First-principles data

HSE06 hybrid DFT gives Sn4CaSr3O12 [Pm, no. 6] a net spin moment of 0.0 μ_B/atom.
r2SCAN meta-GGA predicts that AlLa [Cmcm, no. 63] has a formation energy from the elements of -0.5 eV atom⁻¹.
r2SCAN meta-GGA gives Ca2RaO3 [P-3m1, no. 164] an incompressibility of 93 GPa.
r2SCAN meta-GGA gives PbK2O3 [P63/mcm, no. 193] a maximum directional lattice thermal conductivity at 300 K from the Boltzmann transport equation with r2SCAN of 4.25 W/(m·K).
r2SCAN meta-GGA gives the (011) surface of YMoN2 [P-1] a surface energy per unit area of 1.0 J/m2.
r2SCAN meta-GGA predicts that Ti2O9P2 [C2/m, no. 12] has a high-frequency dielectric constant ε∞ (r2SCAN) of 4.21.
r2SCAN+rVV10 predicts that the (110) surface plane of BiHg8 [P-1, no. 2] has a workfunction of 4.3 eV.
r2SCAN meta-GGA predicts that CdGa4As4Se [R3m] has a κph,a (300 K, r2SCAN BTE) of 14.52 W/(m·K), a lattice thermal conductivity along the b axis at 300 K (BTE, r2SCAN) of 14.52 W/(m·K), a κL,c(300 K) from DFT (r2SCAN) + phonon BTE of 5.89 W/(m·K), a r2SCAN BTE mean free path Λ50 at 50% thermal conductivity accumulation at 300 K of 58.3 nm, an isotope-pure κph at T = 300 K, averaged over directions (BTE, r2SCAN) of 11.89 W/(m·K) and a Γ_4ph/Γ_total of heat-carrying phonons at 300 K (r2SCAN, BTE) of 13.2 %.
the bands' velocities (r2SCAN, with PBEsol's spin-orbit correction) gives Hf3Te2 [I4/mmm, no. 139] an intraband plasma energy at the r2SCAN level of 2.94 eV.
r2SCAN meta-GGA gives RuP4 [P21/c, no. 14] a κph,a (300 K, r2SCAN BTE) of 28.34 W/(m·K), a lattice thermal conductivity along the b axis at 300 K (BTE, r2SCAN) of 21.52 W/(m·K), a κL,c(300 K) from DFT (r2SCAN) + phonon BTE of 27.58 W/(m·K), a r2SCAN BTE mean free path Λ50 at 50% thermal conductivity accumulation at 300 K of 145.1 nm, an isotope-pure κph at T = 300 K, averaged over directions (BTE, r2SCAN) of 26.93 W/(m·K) and a Γ_4ph/Γ_total of heat-carrying phonons at 300 K (r2SCAN, BTE) of 1.6 %.
G0W0@r2SCAN predicts that SnHfO4 [Cmmm, no. 65] has an electron energy at the onset of rapid impact ionization from G0W0 of 10.99 eV, a calculated G₀W₀ bandgap Eg entering the impact ionisation rates of 4.71 eV, an onset energy of fast impact ionization for holes (G0W0) of 16.1 eV and a G0W0 electron lifetime at 15 eV above the CBM of 2.02 fs.
r2SCAN meta-GGA gives the (001) surface of Cu2HgSnSe2S2 [C2] a surface energy per unit area of 0.4 J/m2.
r2SCAN+rVV10 predicts that Bi4Au4Rb [P42/nmc, no. 137] has a volume per atom of 28 Å^3/atom.
r2SCAN meta-GGA gives YNiB4 [I4/mmm] a spectral width of the hyperbolic region of 0.00 eV, a C*ab of 6, a color coordinate L* of 74, a CIE a* of 1, a b* of 5.6 and a smallest principal value of ħω_p of 2.73 eV.
r2SCAN meta-GGA gives CdPtEr4 [F-43m, no. 216] a formation energy from the elements of -0.7 eV atom⁻¹.
HSEsol gives Lu2Te3 [Fddd, no. 70] a calculated Eg of 1.0 eV.